| Formula | Space group | System | Method | Remark | Result | experiment |
|---|---|---|---|---|---|---|
| Nowotny–Juza lithium zinc phosphide | - | (110) surface plane, 14.2 Å thick layer | GGA-PBE | - | average nearest-neighbor distance ⟨d$_{NN}$⟩ 2.452 Å; height difference between the highest and lowest nuclei in the film 12.58 Å; minimum distance between any two atoms 2.365 Å | - |
| TaSi$_{2}$C$_{2}$Sn | P3m1 | (11$\bar{2}$0) surface plane, 9.3 Å thick layer | r²SCAN | - | workfunction 4.54 eV | - |
| NbAl$_{5}$ | P6$_{3}$22 | (10$\bar{1}$0) surface plane, 13.0 Å thick layer | GGA-PBE | - | E$_{surf}$ 1.66 J m-2 | - |
| Al3GaSbAs3 | R3m | - | LDA | doubtful: it includes the strain energy of another functional's geometry | mixing energy relative to Al$_{4}$SbAs$_{3}$ and Ga$_{4}$SbAs$_{3}$ in the P$\bar{4}$3m structure 3.306 meV per atom | - |
| Ca4PSbO | I4mm | - | MACE-MPA-0 (machine-learned potential) | - | single-crystal elastic constant C44 32.47 GPa | - |
| wurtzite zinc sulfide | - | (10$\bar{1}$0) surface plane, 16.2 Å thick layer | HSE06 | - | calculated E$_{gap}$ 3.65 eV | bulk ZnS (2H, P63mc): band gap = 3.91 eV (2 K, gap at Gamma) |
| Na3Li3Bi2 | P-6m2 | Sb substituting for Bi (next to 2 Li and 9 Na), 1 in 6 | GGA-PBE | - | calculated largest energy gap near the Fermi level 0.264 eV; calculated energy gap between occupied and unoccupied states 0.264 eV | - |
| B1 sodium fluoride | - | - | GGA-PBEsol | - | mean clamped-ion dielectric constant 1.895; mean long-wavelength refractive index 1.377; birefringence (n$_{e}$ − n$_{o}$) 0.000 | electronic permittivity = 1.7 (square of refractive index), refractive index = 1.33 (mean index) |